We ran r2SCAN+U on Sc<sub>3</sub>VO<sub>6</sub> (space group R-3) and found that its conduction-band density-of-states effective mass is 11 m_e, its conduction-band effective DOS at 300 K is 8.8e+20 cm⁻³, its splitting between the lowest CB and the next like-spin CB is 0.11 eV, its energy of the opposite-spin conduction band minimum above the CBM is 1.02 eV, its hole effective mass m<sub>h</sub>* is 10 m_e and its DOS effective mass m*<sub>DOS</sub> (holes) is 10 m_e.
We ran r2SCAN+rVV10 shifted to the HSE06 gap on C<sub>14</sub>H<sub>18</sub>Cl<sub>2</sub>N<sub>2</sub>Pt (space group P2<sub>1</sub>/c) and found that its refractive index n at 3° from [100] (λ = 589 nm) is 1.67, its index of refraction for b-polarized light (589 nm) is 1.91 and its refractive index at 589 nm approximately along c* is 1.99.